{"formula": "the gas-phase reaction ZnH(NMe2) → Zn(NMe2) + H", "xc": "a collision-limit estimate on PBE0-D3(BJ)", "remark": "not checked against measurements", "log10 of an upper bound on the high-pressure rate constant in s⁻¹ at 200 °C": -19.1, "log10 of an upper bound on the high-pressure rate constant in s⁻¹ at 300 °C": -12.8, "log10 of an upper bound on the high-pressure rate constant in s⁻¹ at 400 °C": -8.4}
{"formula": "Ru", "sg": "P63/mmc", "case": "free-standing 0.7 nm thick (10-10) film, 6 atomic layers, both faces Ru-terminated and cut 0.78 Å above the next layer, with 8.7 Cl atoms/nm² adsorbed in an ordered layer on the top face", "xc": "r²SCAN", "remark": "magnetic here, unlike the bulk, perhaps spuriously; functionals differ widely on its moments", "electronic density of states D(E_F) per atom of the conducting material [states/(eV atom)]": 1.18}